DFT results

## Sc3AlB2N6 (Cm)
DFT (PBE) results
cell parameter a: 14.23 Å
unit cell dimension b: 2.931 Å
lattice constant c: 8.276 Å
density: 2.921 g/cm³
mean nearest-neighbour (NN) spacing: 1.718 Å
angle between the a and c axes of the conventional cell: 118.2 deg

## HfIr2NiSi4 (hafnium iridium nickel silicide) (Pm), +0.8% (010) biaxial strain
DFT (PBE) results
cell parameter a: 5.047 Å
unit cell dimension b: 3.730 Å
lattice constant c: 6.422 Å
density: 10.23 g/cm³
mean nearest-neighbour (NN) spacing: 2.394 Å
shortest Hf–neighbor distance in the first coordination shell: 2.649 Å